Simulation summary

DFT-r2SCAN run on yttrium oxyselenide (Y2O2Se) (P-3m1, No. 164), at a temperature of 300 K finished: lattice heat conductivity = 15 W/(m K), lattice thermal conductivity without isotope scattering = 16 W/(m K), κ_lat (grain size 100 nm) = 9.6 W/(m K), lattice thermal diffusivity α_L = 7.3 mm²/s, isochoric heat capacity Cv = 2.05 MJ/(m³ K), mode-heat-capacity-weighted average anharmonic linewidth as a percentage of frequency = 1.1
r2SCAN+U run on MnFe3O5 (Cmcm), at 300 K finished: κ_L,a = 7.0 W/(m K), b-axis lattice thermal conductivity = 4.7 W/(m K), lattice thermal conductivity along [001] = 3.8 W/(m K)
r2SCAN+rVV10 run on CdNaSb (Pnma, No. 62), at a temperature of 300 K finished: lattice heat conductivity = 1.0 W/(m K), lattice thermal conductivity without isotope scattering = 1.0 W/(m K), κ_lat (grain size 100 nm) = 0.81 W/(m K), lattice thermal diffusivity α_L = 0.68 mm²/s, isochoric heat capacity Cv = 1.53 MJ/(m³ K), mode-heat-capacity-weighted average anharmonic linewidth as a percentage of frequency = 4.6
r2SCAN+rVV10 run on TeSe2 (C2, No. 5), at a temperature of 600 K finished: lattice heat conductivity = 1.0 W/(m K), lattice thermal conductivity without isotope scattering = 1.0 W/(m K), κ_lat (grain size 100 nm) = 0.88 W/(m K), lattice thermal diffusivity α_L = 0.72 mm²/s, isochoric heat capacity Cv = 1.43 MJ/(m³ K), mode-heat-capacity-weighted average anharmonic linewidth as a percentage of frequency = 5.3